Computed values

The neutral N vacancy (V_N) in Th2NAsO (P3m1) (30 atoms/cell) was studied in PBEsol (remark: doubtful: the moment doesn't fit the electron count, so bands are partly filled on this k-mesh), where its total magnetization of the cell equals 0.891 μ_B and its maximum atom-resolved spin moment equals 0.054 μ_B.